{"formula": "Ti-site In in amorphous TiSi", "case": "mean over sites", "xc": "PBEsol on r²SCAN geometries", "remark": "not checked against measurements; a learned potential made the glass; some hops differ from the host atom's; sites were chosen for an easy hop of the host's atom", "binding energy to a neighboring Ti vacancy (positive = attractive) [eV]": 0.23}